DFT results

LAK + Boltzmann transport with a constant relaxation time gives filled skutterudite Co₄SnSb₁₂ (r2SCAN-optimized geometry) (remark: the same calculation in r2SCAN missed its lab check on Hall coefficients for a constant mean free path) an ordinary weak-field Hall coefficient at 295 K (negative if electron-like) of -3.46 ×10⁻¹⁰ m³/C. ωB97M-V//PBE0-D3(BJ) predicts that the gas-phase reaction Ru(dmpd)2 + NH3 → Ru(dmpd)(NH2) + Hdmpd (dmpd: 2,4-dimethylpentadienyl) (remark: not checked against measurements) has a reaction enthalpy at 298 K of 172.5 kJ/mol, a Gibbs energy of reaction at 298 K and 1 bar of 146 kJ/mol, a Gibbs energy of reaction at 500 K and 1 bar of 129 kJ/mol and a Gibbs energy of reaction at 700 K and 1 bar of 113 kJ/mol. LAK on r2SCAN geometries gives an In atom (bonded to 6 O; 2.79 Å from the defect) at interstitial H (charge +1; as a hydroxyl; nearest metals In at 2.7 Å, Zn at 2.8 Å, In at 2.8 Å, In at 3.1 Å and In at 3.1 Å) in InGaZnO₄ quenched into the amorphous state at 270 K ps⁻¹ (remark: such values missed their lab check, which had only other elements; a learned potential made the glass; includes a lasting rearrangement of the glass) a quadrupole coupling C_Q of ¹¹⁵In of -141 MHz. r2SCAN+rVV10//rev-vdW-DF2 predicts that SiH3 adsorbed on Si-terminated C54-TiSi2(111) precovered with 15.4 Si per nm² (1.36 nm² cell) (remark: the same calculation in rev-vdW-DF2 missed its lab check on clean surfaces; the surface itself rearranges; the layer rearranges into a lower form than its reference; the layer is metastable) has a formation energy (against SiH4(g) and H2(g)) of -1.00 eV and a change in adsorption energy from the clean surface (positive if weaker) of -0.57 eV. a collision-limit estimate on PBE0-D3(BJ) with Lindemann falloff gives the gas-phase reaction SiH3F → SiH2F + H (remark: not checked against measurements) a log10 of an upper bound on the rate constant in s⁻¹ (300 °C, in 100 Pa of N2) of -20.0. PBEsol on r2SCAN+rVV10 geometries predicts that RP-phase Sr₃Ti₂O₇ with 1 Ba_Sr per 2 f.u. (stress-free, space group Cmmm, the ideal Ruddlesden-Popper cell's axes a ≤ b) (remark: this method missed its lab check) has an optical permittivity along a of 5.61, an optical permittivity along b of 5.61 and an optical permittivity along c of 5.29. B2GP-PLYP-D3(BJ)//ωB97X-D3(BJ) gives gaseous AlF3(NHMe2) (name: (dimethylamine)trifluoroaluminium) (remark: not checked against measurements; the ion is at best metastable; a dipole-bound anion wouldn't show in this basis) an adiabatic electron affinity (the anion is in loosely held pieces) of -0.72 eV. RPBE//rev-vdW-DF2 predicts that CH₃CH₂C* dissociation to CH₃CHC* + H* at the (111) surface of platinum (remark: not checked against measurements) has a reaction energy (each species adsorbed separately) of 0.46 eV.